{"compound": "ScZr8", "space_group": "P6/mmm", "system": "(10-10) surface, 7.4 Å film", "method": "DFT-r2SCAN", "surface energy γ [J/m²]": 2.01}